Computed values

[r²SCAN+rVV10] amorphous B38C33Si29 at 2.112 g/cm³ (remark: a learned potential made the glass): Young's modulus (Y) = 160 GPa, average bond distance = 1.841 angstrom, formation energy E_f = 0.344 eV/atom, hydrostatic pressure P = -5.1 GPa
[r²SCAN with HSE06's shift] glassy La₂O₃-Al₂O₃ (44 mol% Al₂O₃, balance La₂O₃) (remark: a learned potential made the glass): calculated Tauc gap = 5.49 eV, refractive index n at λ = 633 nm = 1.908
[r2SCAN] amorphous Fe65B35 (remark: a learned potential made the glass): dens. = 7.034 g/cm3, average coordination number = 11.8, average bond distance = 2.376 angstrom, formation energy E_f = -0.0443 eV/atom
[r²SCAN with HSE06's shift] amorphous Si64Mg29Al7 oxide (remark: a learned potential made the glass): calculated Tauc gap = 6.19 eV, refractive index n at λ = 633 nm = 1.543
[r²SCAN+rVV10] glassy Si₀.₁C₀.₅₈H₀.₃₂ (2.470 g/cm3) (remark: a learned potential made the glass): Young's modulus (Y) = 244 GPa, average coordination number = 3.67, average bond distance = 1.642 angstrom, formation energy E_f = 0.311 eV/atom, hydrostatic pressure P = 14 GPa
[r2SCAN] glassy B₀.₇Mg₀.₂₂Si₀.₀₈O₁.₀₄N₀.₂₆ (remark: a learned potential made the glass): static dielectric constant = 5.49
[r²SCAN with HSE06's shift] glassy Si₀.₈₄Ti₀.₁₆O₂ (remark: a learned potential made the glass): calculated Tauc gap = 5.44 eV, refractive index n at λ = 633 nm = 1.555
[r²SCAN with HSE06's shift] glassy Al₂O₃-HfO₂-SrO-Nb₂O₅ (34.2 mol% SrO, 22.8 mol% Al₂O₃ and 3.8 mol% Nb₂O₅, balance HfO₂) (remark: a learned potential made the glass): calculated Tauc gap = 5.08 eV, refractive index n at λ = 633 nm = 1.843